Calculated properties

1. In3Al3NP5 (space group P3m1): hybrid DFT (HSE06) enthalpy of formation -0.38 eV/atom